r2SCAN on HSE06 geometries gives the As_{Si}-Pt_{Si} associate in Si (charge -1, spin 1, about C3v symmetry, nucleus: Si with 4 Si at 2.36 Å, 7.69 Å from the atom with the most spin, mean of 6 alike) (remark: the ground state is unsure; sensitive to the k-mesh) a site spin magnetisation (Voronoi-cell integration) of 0.014 electrons.